DFT results

Within PBEsol, K2NaLiZn2Se4 (space group C222) is found to have a computed lowest direct bandgap of 1.532 eV.

Hf3TiO8 (space group C2/m) (-2.4% biaxial strain in the (001) plane, other dimensions held) was studied in r2SCAN, where its computed lowest direct bandgap equals 3.222 eV.

Ba2AsCl (space group P4/mmm) was studied in HSE06, where its computed lowest direct bandgap equals 0.397 eV.

Within revPBE0, rutile GeO2 (space group P42/mnm) (+1.6% uniaxial strain along [001]) is found to have a computed lowest direct bandgap of 4.289 eV. In experiments on unstrained GeO2 (rutile, P42/mnm), the band gap is 4.68 eV.

Within TASK, AsFCl2 (space group Cm) (at 1.5 GPa) is found to have a computed lowest direct bandgap of 4.558 eV.

LaH2I (space group R-3m) (+1.5% shear strain between [11-20] and [1-100]) was studied in HSE06+D3(BJ), where its computed lowest direct bandgap equals 3.424 eV, its energy difference ΔE with respect to the unstrained lattice equals 0.565 meV per atom and its shearing stress equals 0.617 GPa.

Cd2Mg3S2Te3 (space group R3m) (-1% biaxial strain in the (0001) plane) was studied in HISS, where its computed lowest direct bandgap equals 1.788 eV, its energy difference ΔE with respect to the unstrained lattice equals 1.544 meV per atom and its average in-plane stress (tensile positive) equals -0.842 GPa.

PbTiS3 (space group P4mm) was studied in DD-RSH-CAM, where its computed lowest direct bandgap equals 1.577 eV.

InAl3N2As2 (space group P3m1) was studied in PBE0, where its computed lowest direct bandgap equals 0.436 eV.

InGa3As2SbP (space group Pm) was studied in HISS, where its computed lowest direct bandgap equals 0.603 eV.

Within LDA, 1T-PtSe2 (on the lattice of CrSe2) is found to have a computed lowest direct bandgap of 0.507 eV.

Within v2-sregTM, CdPb2S3 (space group Immm) (-1.6% biaxial strain in the (001) plane) is found to have a computed lowest direct bandgap of 1.181 eV.